sphalerite (ZnS), vacancy-Na pair (V_Zn–Na_Zn), lowest-energy configuration for each charge state | HSE06 hybrid DFT (remark: the pair may not be bound; not checked against measurements) | Fermi level above E_V at which the stable charge state changes between -1 and -3, for a hydrostatic volume change of -1.5%: 1.885 eV | Fermi level above E_V at which the stable charge state changes between -1 and -3, for a hydrostatic volume change of +1.5%: 1.875 eV | ε(-1/-3) − E_VBM at -2% (001) biaxial strain, lowest-energy orientation: 1.916 eV | ε(-1/-3) − E_VBM at +2% (001) biaxial strain, lowest-energy orientation: 1.815 eV | (-1/-3) charge transition level above the VBM at -1% strain under uniaxial stress along [110], most favorable defect orientation: 1.883 eV | (-1/-3) charge transition level above the VBM at +1% strain under uniaxial stress along [110], most favorable defect orientation: 1.864 eV
wurtzite ZnO (P63mc), S on O's site next to a vacancy of O, charge +1, spin 1/2, about Cs symmetry, nucleus: O with 4 Zn at 1.93 to 1.99 Å, 3.49 Å from the atom with the most spin, mean of 2 alike | r2SCAN on HSE06 geometries (remark: this charge is never the stable one) | ¹⁷O nuclear quadrupole coupling e²Qq/h: -0.94 MHz | Voronoi atomic spin population ρ: 0.037 electrons